Computed values

| crystal | symmetry | case | method | volume [Å³/atom] |
|---|---|---|---|---|
| cubic BiSi3 | Im-3m | under biaxial strain of +2% in the (001) plane | SevenNet-0 (machine-learned potential) | 22 |
| orthorhombic Hf3Zr3Al2N2 | Amm2 | under biaxial strain of +3.6% in the (100) plane | DFT-PBEsol | 18 |